{"formula": "low-density a-InGaZnO₄ model with ρ = 4.75 g·cm⁻³", "case": "O atom (neighbours Zn at 2.01 Å (which has 4 O), Ga at 2.02 Å (3 O), In at 2.21 Å (5 O), In at 2.21 Å (4 O); 2.51 Å from the defect) at an O vacancy (charge 0; the missing O was bonded to 2 In and 1 Ga; nearest metals Ga at 1.4 Å, In at 1.7 Å, In at 2.3 Å, Ga at 3.3 Å and Zn at 3.8 Å), spectrum broadened by 1 eV, photon energies calibrated using the experimental ZnO peak", "xc": "r2SCAN with a full core hole", "remark": "such values missed their lab check; a learned potential made the glass", "O K-edge absorption threshold (taken at a cross-section of 0.25 Mb) [eV]": 531.19, "center of gravity of the O K-edge absorption from 528 to 548 eV [eV]": 538.22, "oxygen K-edge absorption peak energy (1st of 5 peaks) [eV]": 535.0, "O K-edge XAS peak position (peak 2 of 5) [eV]": 536.7, "energy of the 3rd of 5 peaks in the O K-edge XAS spectrum [eV]": 539.6, "O K-edge XAS peak position (4th of 5 peaks) [eV]": 541.9}
{"formula": "amorphous In-Ga-Zn oxide (In:Ga:Zn = 1:1:2)", "case": "O atom (neighbours Zn at 1.85 Å (which has 3 O), Zn at 2.02 Å (4 O), Zn at 2.02 Å (4 O), In at 2.14 Å (5 O)), defect-free, quenched sample 7, rearranged to a lower form, 1 eV broadening, energy scale calibrated to ZnO's measured peak", "xc": "r2SCAN with half a core hole", "remark": "such values missed their lab check; a learned potential made the glass", "O K-edge absorption threshold (taken at a cross-section of 0.25 Mb) [eV]": 532.23, "center of gravity of the O K-edge absorption from 528 to 548 eV [eV]": 539.05, "oxygen K-edge absorption peak energy (1st of 3 peaks) [eV]": 534.4, "O K-edge XAS peak position (peak 2 of 3) [eV]": 537.8, "energy of the 3rd of 3 peaks in the O K-edge XAS spectrum [eV]": 541.9}
{"formula": "amorphous In-Ga-Zn-O (In:Ga:Zn = 2:1:3)", "case": "O atom (neighbours Zn at 1.96 Å (which has 5 O), Zn at 2.06 Å (4 O), In at 2.17 Å (5 O), In at 2.31 Å (5 O)), defect-free, melt-quenched sample 7, broadened by 1 eV, energy scale aligned to the experimental peak of ZnO", "xc": "r2SCAN with half a core hole", "remark": "such values missed their lab check; a learned potential made the glass", "O K-edge absorption threshold (taken at a cross-section of 0.25 Mb) [eV]": 531.55, "center of gravity of the O K-edge absorption from 528 to 548 eV [eV]": 538.33, "photon energy at the only peak of the oxygen K-edge X-ray absorption spectrum [eV]": 535.4}
{"formula": "amorphous In-Ga-Zn-O (In:Ga:Zn = 1:3:2)", "case": "O atom (neighbours Zn at 1.92 Å (which has 4 O), Zn at 1.93 Å (4 O), In at 2.05 Å (6 O)), defect-free, melt-quenched sample 6, broadened by 1 eV, energy scale aligned to the experimental peak of ZnO", "xc": "r2SCAN with a full core hole", "remark": "such values missed their lab check; a learned potential made the glass", "O K-edge absorption threshold (taken at a cross-section of 0.25 Mb) [eV]": 531.59, "center of gravity of the O K-edge absorption from 528 to 548 eV [eV]": 538.22, "oxygen K-edge absorption peak energy (1st of 4 peaks) [eV]": 534.3, "O K-edge XAS peak position (peak 2 of 4) [eV]": 536.4, "energy of the 3rd of 4 peaks in the O K-edge XAS spectrum [eV]": 538.7, "O K-edge XAS peak position (4th of 4 peaks) [eV]": 540.4}
{"formula": "amorphous In-Ga-Zn oxide (In:Ga:Zn = 10:1:1)", "case": "O atom (neighbours In at 2.11 Å (which has 5 O), In at 2.20 Å (5 O), In at 2.21 Å (5 O), In at 2.30 Å (4 O); 2.7 Å from the defect) at an O vacancy (charge 0; the missing O was bonded to 4 In; nearest metals In at 1.5 Å, In at 1.9 Å, In at 2.4 Å, In at 2.6 Å and In at 3.7 Å), 1 eV broadening, energy scale calibrated to ZnO's measured peak", "xc": "r2SCAN with half a core hole", "remark": "such values missed their lab check; a learned potential made the glass; includes a lasting rearrangement of the glass", "O K-edge absorption threshold (taken at a cross-section of 0.25 Mb) [eV]": 531.13, "center of gravity of the O K-edge absorption from 528 to 548 eV [eV]": 538.10, "oxygen K-edge absorption peak energy (1st of 4 peaks) [eV]": 533.7, "O K-edge XAS peak position (peak 2 of 4) [eV]": 536.4, "energy of the 3rd of 4 peaks in the O K-edge XAS spectrum [eV]": 538.9, "O K-edge XAS peak position (4th of 4 peaks) [eV]": 543.5}
{"formula": "amorphous In-Ga-O with In:Ga = 2:1", "case": "O atom (neighbours Ga at 1.90 Å (which has 6 O), Ga at 1.93 Å (5 O), In at 2.06 Å (6 O)), defect-free, melt-quenched sample 2, broadened by 1 eV, energy scale aligned to the experimental peak of ZnO", "xc": "r2SCAN with half a core hole", "remark": "such values missed their lab check; a learned potential made the glass", "O K-edge absorption threshold (taken at a cross-section of 0.25 Mb) [eV]": 532.05, "center of gravity of the O K-edge absorption from 528 to 548 eV [eV]": 539.38, "oxygen K-edge absorption peak energy (1st of 3 peaks) [eV]": 534.4, "O K-edge XAS peak position (peak 2 of 3) [eV]": 538.0, "energy of the 3rd of 3 peaks in the O K-edge XAS spectrum [eV]": 541.9}
{"formula": "amorphous-phase In₂O₃", "case": "O atom (neighbours In at 2.14 Å (which has 6 O), In at 2.16 Å (6 O), In at 2.16 Å (6 O), In at 2.20 Å (6 O)), defect-free, melt-quenched sample 5, broadened by 1 eV, energy scale aligned to the experimental peak of ZnO", "xc": "r2SCAN with a full core hole", "remark": "such values missed their lab check; a learned potential made the glass", "O K-edge absorption threshold (taken at a cross-section of 0.25 Mb) [eV]": 532.16, "center of gravity of the O K-edge absorption from 528 to 548 eV [eV]": 538.10, "oxygen K-edge absorption peak energy (1st of 2 peaks) [eV]": 534.0, "O K-edge XAS peak position (peak 2 of 2) [eV]": 539.5}
{"formula": "amorphous In-Zn-O with In:Zn = 5:1", "case": "O atom (neighbours In at 2.09 Å (which has 5 O), In at 2.11 Å (6 O), In at 2.15 Å (6 O)), defect-free, melt-quenched sample 4, broadened by 1 eV, energy scale aligned to the experimental peak of ZnO", "xc": "LAK with a full core hole on r2SCAN geometries", "remark": "such values missed their lab check; a learned potential made the glass", "O K-edge absorption threshold (taken at a cross-section of 0.25 Mb) [eV]": 530.78, "center of gravity of the O K-edge absorption from 528 to 548 eV [eV]": 538.17, "oxygen K-edge absorption peak energy (1st of 2 peaks) [eV]": 533.3, "O K-edge XAS peak position (peak 2 of 2) [eV]": 539.7}
{"formula": "amorphous In-Ga-Zn-O (In:Ga:Zn = 2:2:1)", "case": "mean spectrum of 8 random O atoms, defect-free, melt-quenched sample 5, broadened by 1 eV, energy scale aligned to the experimental peak of ZnO", "xc": "r2SCAN with half a core hole", "remark": "such values missed their lab check; a learned potential made the glass", "O K-edge absorption threshold (taken at a cross-section of 0.25 Mb) [eV]": 531.95, "center of gravity of the O K-edge absorption from 528 to 548 eV [eV]": 538.70, "photon energy at the only peak of the oxygen K-edge X-ray absorption spectrum [eV]": 534.9}
{"formula": "amorphous In-Ga-Zn-O (In:Ga:Zn = 1:4:1)", "case": "O atom (neighbours Ga at 1.81 Å (which has 4 O), Zn at 1.89 Å (4 O), Zn at 1.98 Å (5 O)), defect-free, melt-quenched sample 5, broadened by 1 eV, energy scale aligned to the experimental peak of ZnO", "xc": "r2SCAN with half a core hole", "remark": "such values missed their lab check; a learned potential made the glass", "O K-edge absorption threshold (taken at a cross-section of 0.25 Mb) [eV]": 532.43, "center of gravity of the O K-edge absorption from 528 to 548 eV [eV]": 539.00, "oxygen K-edge absorption peak energy (1st of 4 peaks) [eV]": 535.6, "O K-edge XAS peak position (peak 2 of 4) [eV]": 538.9, "energy of the 3rd of 4 peaks in the O K-edge XAS spectrum [eV]": 541.8, "O K-edge XAS peak position (4th of 4 peaks) [eV]": 544.8}
{"formula": "amorphous In-Ga-O with In:Ga = 1:5", "case": "O atom (neighbours Ga at 1.80 Å (which has 4 O), Ga at 1.85 Å (5 O), Ga at 1.93 Å (5 O)), defect-free, melt-quenched sample 1, broadened by 1 eV, energy scale aligned to the experimental peak of ZnO", "xc": "r2SCAN with a full core hole", "remark": "such values missed their lab check; a learned potential made the glass", "O K-edge absorption threshold (taken at a cross-section of 0.25 Mb) [eV]": 533.11, "center of gravity of the O K-edge absorption from 528 to 548 eV [eV]": 539.28, "oxygen K-edge absorption peak energy (1st of 3 peaks) [eV]": 534.9, "O K-edge XAS peak position (peak 2 of 3) [eV]": 537.2, "energy of the 3rd of 3 peaks in the O K-edge XAS spectrum [eV]": 538.5}
{"formula": "amorphous In-Ga-Zn-O (In:Ga:Zn = 3:1:2)", "case": "O atom (neighbours Zn at 1.89 Å (which has 4 O), Zn at 1.97 Å (4 O), In at 2.35 Å (6 O), In at 2.40 Å (6 O)), defect-free, melt-quenched sample 7, broadened by 1 eV, energy scale aligned to the experimental peak of ZnO", "xc": "r2SCAN with a full core hole", "remark": "such values missed their lab check; a learned potential made the glass", "O K-edge absorption threshold (taken at a cross-section of 0.25 Mb) [eV]": 531.25, "center of gravity of the O K-edge absorption from 528 to 548 eV [eV]": 538.29, "oxygen K-edge absorption peak energy (1st of 2 peaks) [eV]": 533.5, "O K-edge XAS peak position (peak 2 of 2) [eV]": 537.4}
{"formula": "amorphous In-Ga-Zn-O (In:Ga:Zn = 2:3:1)", "case": "O atom (of a hydroxyl; neighbours Ga at 1.87 Å (which has 4 O), Ga at 2.26 Å (5 O), In at 2.32 Å (6 O); H at 0.993 Å; 0.99 Å from the defect) at interstitial H (charge +1; as a hydroxyl; nearest metals Zn at 2.3 Å, Zn at 2.4 Å, Ga at 2.4 Å, Ga at 2.5 Å and In at 3.0 Å), spectrum broadened by 1 eV, photon energies calibrated using the experimental ZnO peak", "xc": "r2SCAN with a full core hole", "remark": "such values missed their lab check; a learned potential made the glass", "O K-edge absorption threshold (taken at a cross-section of 0.25 Mb) [eV]": 533.81, "center of gravity of the O K-edge absorption from 528 to 548 eV [eV]": 539.82, "oxygen K-edge absorption peak energy (1st of 2 peaks) [eV]": 536.5, "O K-edge XAS peak position (peak 2 of 2) [eV]": 539.3}
{"formula": "amorphous Ga-Zn-O with Ga:Zn = 5:1", "case": "O atom (neighbours Ga at 1.89 Å (which has 5 O), Ga at 1.90 Å (5 O), Zn at 1.90 Å (5 O)), defect-free, melt-quenched sample 2, broadened by 1 eV, energy scale aligned to the experimental peak of ZnO", "xc": "LAK with a full core hole on r2SCAN geometries", "remark": "such values missed their lab check; a learned potential made the glass", "O K-edge absorption threshold (taken at a cross-section of 0.25 Mb) [eV]": 532.04, "center of gravity of the O K-edge absorption from 528 to 548 eV [eV]": 539.16, "oxygen K-edge absorption peak energy (1st of 3 peaks) [eV]": 534.1, "O K-edge XAS peak position (peak 2 of 3) [eV]": 537.0, "energy of the 3rd of 3 peaks in the O K-edge XAS spectrum [eV]": 541.1}
{"formula": "amorphous Ga-Zn-O with Ga:Zn = 1:1", "case": "mean spectrum of 8 random O atoms, defect-free, melt-quenched sample 7, broadened by 1 eV, energy scale aligned to the experimental peak of ZnO", "xc": "r2SCAN with half a core hole", "remark": "such values missed their lab check; a learned potential made the glass", "O K-edge absorption threshold (taken at a cross-section of 0.25 Mb) [eV]": 532.42, "center of gravity of the O K-edge absorption from 528 to 548 eV [eV]": 539.04, "photon energy at the only peak of the oxygen K-edge X-ray absorption spectrum [eV]": 536.5}
{"formula": "amorphous In-Ga-Zn-O (In:Ga:Zn = 3:2:1)", "case": "O atom (of a hydroxyl; neighbours Zn at 2.01 Å (which has 4 O), Ga at 2.03 Å (5 O), Zn at 2.12 Å (4 O); H at 0.992 Å; 0.99 Å from the defect) at interstitial H (charge +1; as a hydroxyl; nearest metals Ga at 2.4 Å, Zn at 2.4 Å, Zn at 2.6 Å, In at 2.6 Å and In at 2.7 Å), spectrum broadened by 1 eV, photon energies calibrated using the experimental ZnO peak", "xc": "r2SCAN with a full core hole", "remark": "such values missed their lab check; a learned potential made the glass", "O K-edge absorption threshold (taken at a cross-section of 0.25 Mb) [eV]": 533.67, "center of gravity of the O K-edge absorption from 528 to 548 eV [eV]": 539.96, "oxygen K-edge absorption peak energy (1st of 2 peaks) [eV]": 536.4, "O K-edge XAS peak position (peak 2 of 2) [eV]": 539.5}
{"formula": "amorphous In-Ga-O with In:Ga = 1:2", "case": "O atom (neighbours Ga at 1.86 Å (which has 4 O), Ga at 1.87 Å (3 O), In at 2.27 Å (6 O); 2.2 Å from the defect) at an O vacancy (charge 0; the missing O was bonded to 1 In and 2 Ga; nearest metals Ga at 1.2 Å, In at 2.2 Å, Ga at 2.6 Å, Ga at 2.8 Å and Ga at 3.5 Å), spectrum broadened by 1 eV, photon energies calibrated using the experimental ZnO peak", "xc": "LAK with a full core hole on r2SCAN geometries", "remark": "such values missed their lab check; a learned potential made the glass", "O K-edge absorption threshold (taken at a cross-section of 0.25 Mb) [eV]": 531.82, "center of gravity of the O K-edge absorption from 528 to 548 eV [eV]": 538.34, "oxygen K-edge absorption peak energy (1st of 3 peaks) [eV]": 533.3, "O K-edge XAS peak position (peak 2 of 3) [eV]": 535.2, "energy of the 3rd of 3 peaks in the O K-edge XAS spectrum [eV]": 539.4}
{"formula": "amorphous In-Zn-O with In:Zn = 1:3", "case": "O atom (neighbours Zn at 1.94 Å (which has 4 O), Zn at 1.96 Å (4 O), In at 2.10 Å (5 O), Zn at 2.15 Å (4 O)), defect-free, melt-quenched sample 6, broadened by 1 eV, energy scale aligned to the experimental peak of ZnO", "xc": "r2SCAN with half a core hole", "remark": "such values missed their lab check; a learned potential made the glass", "O K-edge absorption threshold (taken at a cross-section of 0.25 Mb) [eV]": 531.65, "center of gravity of the O K-edge absorption from 528 to 548 eV [eV]": 538.71, "oxygen K-edge absorption peak energy (1st of 3 peaks) [eV]": 534.8, "O K-edge XAS peak position (peak 2 of 3) [eV]": 537.0, "energy of the 3rd of 3 peaks in the O K-edge XAS spectrum [eV]": 542.2}
{"formula": "amorphous In-Ga-Zn oxide (In:Ga:Zn = 5:1:3)", "case": "O atom (of those within 4 Å) whose 1s level changes most at an O vacancy (charge +2)", "xc": "r2SCAN with half a core hole", "remark": "such values missed their lab check; a learned potential made the glass; some sites aren't minima in HSE06; some sites include a lasting rearrangement of the glass", "O K-edge XAS onset energy averaged over 27 sites (at a cross section of 0.25 Mb, broadened by 1 eV, aligned to the experimental ZnO peak) [eV]": 531.39, "lowest O K-edge XAS onset energy among 27 sites (at a cross section of 0.25 Mb, broadened by 1 eV, aligned to the experimental ZnO peak) [eV]": 530.64, "highest site-resolved O K-edge NEXAFS onset (27 sites, threshold of 0.25 Mb, spectra broadened by 1 eV and calibrated to the experimental peak of ZnO) [eV]": 532.20, "SD (1σ) of the O K-edge XANES onset energy over 27 sites [eV]": 0.42, "⟨E_onset⟩ of O K-edge XAS over the 6 sites bound to 2 In and 2 Zn (σ = 0.25 Mb, 1 eV smearing, energy scale set by the measured ZnO peak) [eV]": 531.10, "⟨E_onset⟩ of O K-edge XAS over the 5 sites bound to 3 In and 1 Zn (σ = 0.25 Mb, 1 eV smearing, energy scale set by the measured ZnO peak) [eV]": 531.36}
{"formula": "amorphous In-Zn-O with In:Zn = 2:1", "case": "O atom (neighbours Zn at 2.18 Å (which has 4 O), In at 2.21 Å (6 O), In at 2.23 Å (5 O), In at 2.28 Å (6 O)), defect-free, melt-quenched sample 5, broadened by 1 eV, energy scale aligned to the experimental peak of ZnO", "xc": "LAK with a full core hole on r2SCAN geometries", "remark": "such values missed their lab check; a learned potential made the glass", "O K-edge absorption threshold (taken at a cross-section of 0.25 Mb) [eV]": 531.12, "center of gravity of the O K-edge absorption from 528 to 548 eV [eV]": 538.19, "oxygen K-edge absorption peak energy (1st of 3 peaks) [eV]": 532.9, "O K-edge XAS peak position (peak 2 of 3) [eV]": 538.2, "energy of the 3rd of 3 peaks in the O K-edge XAS spectrum [eV]": 543.6}
{"formula": "amorphous Ga-Zn-O with Ga:Zn = 1:5", "case": "O atom (neighbours Ga at 1.88 Å (which has 4 O), Zn at 1.99 Å (4 O), Zn at 2.00 Å (4 O), Zn at 2.08 Å (5 O)), defect-free, melt-quenched sample 5, broadened by 1 eV, energy scale aligned to the experimental peak of ZnO", "xc": "LAK with a full core hole on r2SCAN geometries", "remark": "such values missed their lab check; a learned potential made the glass", "O K-edge absorption threshold (taken at a cross-section of 0.25 Mb) [eV]": 532.66, "center of gravity of the O K-edge absorption from 528 to 548 eV [eV]": 538.67, "oxygen K-edge absorption peak energy (1st of 3 peaks) [eV]": 535.1, "O K-edge XAS peak position (peak 2 of 3) [eV]": 537.5, "energy of the 3rd of 3 peaks in the O K-edge XAS spectrum [eV]": 543.9}
{"formula": "amorphous Ga2O3", "case": "O atom (of a hydroxyl; neighbours Ga at 1.85 Å (which has 4 O), Ga at 1.93 Å (5 O); H at 1.021 Å; 1.02 Å from the defect) at interstitial H (charge +1; as a hydroxyl; nearest metals Ga at 2.3 Å, Ga at 2.3 Å, Ga at 2.5 Å, Ga at 2.5 Å and Ga at 3.1 Å), 1 eV broadening, energy scale calibrated to ZnO's measured peak", "xc": "LAK with a full core hole on r2SCAN geometries", "remark": "such values missed their lab check; a learned potential made the glass", "O K-edge absorption threshold (taken at a cross-section of 0.25 Mb) [eV]": 533.62, "center of gravity of the O K-edge absorption from 528 to 548 eV [eV]": 540.19, "oxygen K-edge absorption peak energy (1st of 4 peaks) [eV]": 534.7, "O K-edge XAS peak position (peak 2 of 4) [eV]": 539.4, "energy of the 3rd of 4 peaks in the O K-edge XAS spectrum [eV]": 541.0, "O K-edge XAS peak position (4th of 4 peaks) [eV]": 545.5}
{"formula": "amorphous In-Ga-O with In:Ga = 1:1", "case": "O atom (neighbours In at 2.09 Å (which has 5 O), In at 2.13 Å (6 O), Ga at 2.19 Å (5 O), In at 2.23 Å (6 O)), defect-free quenched model 2 in its rearranged, lower-energy state, convolved with a 1 eV broadening function, energy axis calibrated on the observed ZnO peak", "xc": "r2SCAN with a full core hole", "remark": "such values missed their lab check; a learned potential made the glass", "O K-edge absorption threshold (taken at a cross-section of 0.25 Mb) [eV]": 531.34, "center of gravity of the O K-edge absorption from 528 to 548 eV [eV]": 538.44, "oxygen K-edge absorption peak energy (1st of 2 peaks) [eV]": 532.9, "O K-edge XAS peak position (peak 2 of 2) [eV]": 539.7}
{"formula": "amorphous Ga-Zn-O with Ga:Zn = 2:1", "case": "O atom (neighbours Ga at 1.83 Å (which has 4 O), Ga at 1.85 Å (4 O), Zn at 1.97 Å (4 O)), defect-free, melt-quenched sample 5, broadened by 1 eV, energy scale aligned to the experimental peak of ZnO", "xc": "LAK with a full core hole on r2SCAN geometries", "remark": "such values missed their lab check; a learned potential made the glass", "O K-edge absorption threshold (taken at a cross-section of 0.25 Mb) [eV]": 532.92, "center of gravity of the O K-edge absorption from 528 to 548 eV [eV]": 538.67, "oxygen K-edge absorption peak energy (1st of 2 peaks) [eV]": 535.8, "O K-edge XAS peak position (peak 2 of 2) [eV]": 545.6}
{"formula": "amorphous In-Ga-Zn oxide (In:Ga:Zn = 3:1:1)", "case": "O atom (of a hydroxyl; neighbours In at 2.20 Å (which has 5 O), In at 2.22 Å (5 O), In at 2.40 Å (6 O); H at 1.003 Å; 1.0 Å from the defect) at interstitial H (charge +1; as a hydroxyl; nearest metals In at 2.6 Å, Ga at 2.7 Å, In at 2.7 Å, In at 2.8 Å and In at 2.8 Å), 1 eV broadening, energy scale calibrated to ZnO's measured peak", "xc": "r2SCAN with half a core hole", "remark": "such values missed their lab check; a learned potential made the glass", "O K-edge absorption threshold (taken at a cross-section of 0.25 Mb) [eV]": 532.51, "center of gravity of the O K-edge absorption from 528 to 548 eV [eV]": 539.89, "oxygen K-edge absorption peak energy (1st of 4 peaks) [eV]": 534.1, "O K-edge XAS peak position (peak 2 of 4) [eV]": 535.8, "energy of the 3rd of 4 peaks in the O K-edge XAS spectrum [eV]": 541.0, "O K-edge XAS peak position (4th of 4 peaks) [eV]": 546.1}
{"formula": "amorphous In-Ga-O with In:Ga = 3:1", "case": "O atom (neighbours In at 2.10 Å (which has 4 O), In at 2.17 Å (4 O), In at 2.18 Å (6 O), In at 2.25 Å (7 O); 2.7 Å from the defect) at an O vacancy (charge 0; the missing O was bonded to 4 In; nearest metals In at 1.7 Å, In at 2.2 Å, In at 2.4 Å, In at 2.8 Å and In at 3.3 Å), spectrum broadened by 1 eV, photon energies calibrated using the experimental ZnO peak", "xc": "r2SCAN with a full core hole", "remark": "such values missed their lab check; a learned potential made the glass; it may ionize in a larger cell", "O K-edge absorption threshold (taken at a cross-section of 0.25 Mb) [eV]": 531.17, "center of gravity of the O K-edge absorption from 528 to 548 eV [eV]": 538.34, "oxygen K-edge absorption peak energy (1st of 3 peaks) [eV]": 533.6, "O K-edge XAS peak position (peak 2 of 3) [eV]": 538.1, "energy of the 3rd of 3 peaks in the O K-edge XAS spectrum [eV]": 542.0}
{"formula": "amorphous In-Zn-O with In:Zn = 1:2", "case": "O atom (neighbours Zn at 1.92 Å (which has 4 O), In at 2.08 Å (5 O), Zn at 2.14 Å (4 O), In at 2.20 Å (6 O)), defect-free, melt-quenched sample 2, broadened by 1 eV, energy scale aligned to the experimental peak of ZnO", "xc": "r2SCAN with a full core hole", "remark": "such values missed their lab check; a learned potential made the glass", "O K-edge absorption threshold (taken at a cross-section of 0.25 Mb) [eV]": 531.60, "center of gravity of the O K-edge absorption from 528 to 548 eV [eV]": 538.58, "oxygen K-edge absorption peak energy (1st of 4 peaks) [eV]": 533.7, "O K-edge XAS peak position (peak 2 of 4) [eV]": 536.2, "energy of the 3rd of 4 peaks in the O K-edge XAS spectrum [eV]": 538.7, "O K-edge XAS peak position (4th of 4 peaks) [eV]": 543.1}
{"formula": "amorphous In-Ga-Zn-O (In:Ga:Zn = 5:1:6)", "case": "O atom (of a hydroxyl; neighbours Zn at 2.01 Å (which has 4 O), In at 2.21 Å (6 O), In at 2.22 Å (6 O); H at 0.984 Å; 0.98 Å from the defect) at interstitial H (charge +1; as a hydroxyl; nearest metals Zn at 2.4 Å, Ga at 2.5 Å, In at 2.7 Å, In at 2.7 Å and In at 3.0 Å), spectrum broadened by 1 eV, photon energies calibrated using the experimental ZnO peak", "xc": "r2SCAN with a full core hole", "remark": "such values missed their lab check; a learned potential made the glass; includes a lasting rearrangement of the glass", "O K-edge absorption threshold (taken at a cross-section of 0.25 Mb) [eV]": 533.91, "center of gravity of the O K-edge absorption from 528 to 548 eV [eV]": 539.37, "photon energy at the only peak of the oxygen K-edge X-ray absorption spectrum [eV]": 539.0}
{"formula": "amorphous In-Zn-O with In:Zn = 1:5", "case": "O atom (neighbours Zn at 1.96 Å (which has 4 O), Zn at 1.99 Å (4 O), In at 2.12 Å (5 O), Zn at 2.19 Å (5 O)), defect-free quenched model 1 in its rearranged, lower-energy state, convolved with a 1 eV broadening function, energy axis calibrated on the observed ZnO peak", "xc": "r2SCAN with a full core hole", "remark": "such values missed their lab check; a learned potential made the glass", "O K-edge absorption threshold (taken at a cross-section of 0.25 Mb) [eV]": 531.42, "center of gravity of the O K-edge absorption from 528 to 548 eV [eV]": 538.34, "oxygen K-edge absorption peak energy (1st of 3 peaks) [eV]": 534.2, "O K-edge XAS peak position (peak 2 of 3) [eV]": 538.1, "energy of the 3rd of 3 peaks in the O K-edge XAS spectrum [eV]": 546.9}
{"formula": "amorphous Ga-Zn-O with Ga:Zn = 1:2", "case": "O atom (neighbours Zn at 1.91 Å (which has 4 O), Ga at 1.95 Å (5 O), Zn at 2.01 Å (4 O), Zn at 2.02 Å (5 O)), defect-free, melt-quenched sample 4, broadened by 1 eV, energy scale aligned to the experimental peak of ZnO", "xc": "r2SCAN with half a core hole", "remark": "such values missed their lab check; a learned potential made the glass", "O K-edge absorption threshold (taken at a cross-section of 0.25 Mb) [eV]": 532.69, "center of gravity of the O K-edge absorption from 528 to 548 eV [eV]": 539.43, "oxygen K-edge absorption peak energy (1st of 4 peaks) [eV]": 534.6, "O K-edge XAS peak position (peak 2 of 4) [eV]": 538.3, "energy of the 3rd of 4 peaks in the O K-edge XAS spectrum [eV]": 541.3, "O K-edge XAS peak position (4th of 4 peaks) [eV]": 544.1}
{"formula": "amorphous In-Ga-Zn oxide (In:Ga:Zn = 2:1:1)", "case": "hydroxyl's O at interstitial H (charge +1)", "xc": "LAK with a full core hole on r2SCAN geometries", "remark": "such values missed their lab check; a learned potential made the glass; some sites aren't minima in HSE06; some sites include a lasting rearrangement of the glass", "⟨E_onset⟩ of the O K edge (mean of 4 sites coordinated to 1 In + 1 Ga + 1 Zn, σ_abs = 0.25 Mb, broadening 1 eV, aligned to exp. ZnO peak) [eV]": 533.77, "⟨E_onset⟩ of O K-edge XAS over the 3 sites bound to 1 In and 2 Zn (σ = 0.25 Mb, 1 eV smearing, energy scale set by the measured ZnO peak) [eV]": 533.72, "O K-edge XAS centroid (528–548 eV, 1 eV broadening, calibrated to the measured ZnO peak, averaged over 33 sites) [eV]": 539.35, "centroid energy E_c of the O K-edge X-ray absorption spectrum (integration window 528–548 eV, 1 eV broadening, measured ZnO peak as energy calibrant, smallest value for 33 sites) [eV]": 538.74, "spectral centre of mass of the O K-edge absorption (528 to 548 eV, 1 eV smearing, calibrated using the measured peak of ZnO, maximum among 33 sites) [eV]": 540.15, "1σ scatter in the centre of gravity of the oxygen K-edge absorption among 33 sites [eV]": 0.33}
{"formula": "amorphous In-Ga-Zn oxide (In:Ga:Zn = 1:2:1)", "case": "O atom (neighbours Ga at 1.90 Å (which has 5 O), Ga at 1.92 Å (4 O), Zn at 2.08 Å (4 O), Zn at 2.31 Å (4 O)), defect-free, quenched sample 8, rearranged to a lower form, 1 eV broadening, energy scale calibrated to ZnO's measured peak", "xc": "r2SCAN with half a core hole", "remark": "such values missed their lab check; a learned potential made the glass", "O K-edge absorption threshold (taken at a cross-section of 0.25 Mb) [eV]": 532.62, "center of gravity of the O K-edge absorption from 528 to 548 eV [eV]": 538.70, "oxygen K-edge absorption peak energy (1st of 2 peaks) [eV]": 534.9, "O K-edge XAS peak position (peak 2 of 2) [eV]": 538.2}